DFT results

We ran DFT-r2SCAN on tetragonal calcium silver copper oxide CaAgCu<sub>4</sub>O<sub>8</sub> in I-4 (remark: the magnetic order is undecided) and found that its largest atom-resolved magnetic moment is 0.38 μ_B, its magnetization is 0.08 T, its magnitude of the spin polarization at the Fermi level is 100 % and its energy of the lowest non-ferromagnetic order relative to the ferromagnetic state is 0.0 meV per magnetic atom.

We ran DFT-r2SCAN on lithium niobate-type iron(II) titanate and found that its spin polarisation of the current along its most favourable direction is 0.0 %, its largest altermagnetic band splitting is 0.00 eV and its average altermagnetic (AM) splitting of opposite-spin bands is 0.000 eV.

We ran DFT-r2SCAN on Mn6GaSn in P-6m2 and found that its mass per unit volume is 6.88 g/cm³, its energy of cohesion is 3.26 eV per atom and its total density of states (TDOS) at E<sub>F</sub> is 0.66 per eV per atom.

When cubic potassium rhodium oxide KRhO<sub>3</sub> in Pm-3m is calculated with DFT-r2SCAN, the magnetization M is 0.5 Bohr magnetons per atom.

When trigonal Mn-Co-Ni-Sn compound Mn<sub>2</sub>Co<sub>2</sub>NiSn in P-3m1 is calculated with DFT-PBE, the E<sub>f</sub> is -0.1 eV per atom.

When trigonal BiLi<sub>4</sub>S<sub>2</sub>Br<sub>3</sub> in P3m1 is calculated with r²SCAN+D4, the mass per unit volume is 3.76 g/cm³ and the energy above the convex hull of competing phases is 9 meV per atom.

We ran r²SCAN+U on monoclinic lithium manganese fluoride Li<sub>4</sub>MnF<sub>8</sub> in P2 and found that its V/N is 11 Å^3/atom.

When tetragonal cesium mercury palladium chloride Cs<sub>2</sub>HgPdCl<sub>6</sub> in I4/mmm is calculated with r²SCAN+rVV10, the mass per unit volume is 4.52 g/cm³, the energy above the convex hull of competing phases is -12 meV per atom and the energy of cohesion is 2.94 eV per atom.

When monoclinic thallium chromium oxide TlCr<sub>3</sub>O<sub>8</sub> in C2/m is calculated with DFT-r2SCAN, the V/N is 15 Å^3/atom.

We ran r²SCAN+rVV10 on monoclinic WSeBr<sub>3</sub> in C2/m and found that its E<sub>f</sub> is -0.6 eV per atom.

We ran DFT-r2SCAN on tetragonal barium strontium iron oxide Ba<sub>2</sub>SrFe<sub>2</sub>O<sub>6</sub> in I4/mmm and found that its V/N is 15 Å^3/atom.

We ran DFT-HSE06 on KNaTiO3 in C2/c and found that its calculated energy gap is 5.4 eV.